Simulation summary

a free-standing (110) film of 8 cation layers cut from monoclinic (P21/c) HfO2, with 3 × (O added as a peroxide) on each face per 38 Å² cell | r2SCAN+rVV10 (remark: not checked against measurements) | change from the bulk in the spacing between cation layers 1 and 2 (counted from the surface, mean of both faces): -9.4 % | change from the bulk in the spacing between cation layers 2 and 3 (counted from the surface, mean of both faces): 3.1 % | change from the bulk in the spacing between cation layers 3 and 4 (counted from the surface, mean of both faces): -0.9 % | change from the bulk in the spacing between cation layers 4 and 5 (counted from the surface, mean of both faces): 0.6 %
free-standing ZrO₂ slab (parent phase: tetragonal P42/nmc, orientation: (110), cation layers: 4), indexed with a = 3.6 Å, b = 3.6 Å, c = 5.2 Å, slab cell relaxed in plane at fixed symmetry, per-area values normalized to the as-cut area, no adsorbates | r2SCAN+rVV10 (remark: this method missed its lab check; keeps its phase only while its symmetry is held) | change from the bulk in the spacing between cation layers 1 and 2 (counted from the surface, mean of both faces): 3.4 % | change from the bulk in the spacing between cation layers 2 and 3 (counted from the surface, mean of both faces): 1.9 %
free-standing (111) slab of monoclinic (P21/c) Hf₀.₅Zr₀.₅O₂ with 6 cation layers, interleaved Hf and Zr atomic planes, adsorbate-free | r2SCAN+rVV10 (remark: this method missed its lab check) | change from the bulk in the spacing between cation layers 1 and 2 (counted from the surface, mean of both faces): -0.2 % | change from the bulk in the spacing between cation layers 2 and 3 (counted from the surface, mean of both faces): 0.2 % | change from the bulk in the spacing between cation layers 3 and 4 (counted from the surface, mean of both faces): 0.2 %